Simulation summary

[PBE] CdBe3SSe3 [R3m]: directional harmonic mean hole mass ⟨1/mh*⟩⁻¹ = 0.460 m0
[r²SCAN+D3(BJ)] ordered GaSe0.5S0.5 [P63mc], -1.5% biaxial strain parallel to (0001), zero out-of-plane strain: directional harmonic mean hole mass ⟨1/mh*⟩⁻¹ = 0.402 m0, ΔE vs. the undeformed cell = 5.319 meV/atom, ⟨σ∥⟩ (tension positive) = -2.325 GPa
[rVV10] GeZrN2 [R-3m] (remark: doubtful: the gap is so narrow that the bands may be inverted): directional harmonic mean hole mass ⟨1/mh*⟩⁻¹ = 0.266 m0
[PBE] potassium tetrafluoroscandate (KScF4) [I-4m2]: directional harmonic mean hole mass ⟨1/mh*⟩⁻¹ = 3.801 m0
[SCAN] ZrSi5C6 [P3m1]: directional harmonic mean hole mass ⟨1/mh*⟩⁻¹ = 0.310 m0
[revTPSS] rock-salt RbBr [Fm-3m]: directional harmonic mean hole mass ⟨1/mh*⟩⁻¹ = 1.621 m0
[PBEsol] zinc-blende TiC [F-43m] (remark: doubtful): directional harmonic mean hole mass ⟨1/mh*⟩⁻¹ = 0.830 m0
[LDA] ordered GeS0.25Se0.5Te0.25 [Pm], -2.25% [010] uniaxial strain, lateral dimensions fixed (remark: doubtful: the gap is so narrow that the bands may be inverted): directional harmonic mean hole mass ⟨1/mh*⟩⁻¹ = 0.301 m0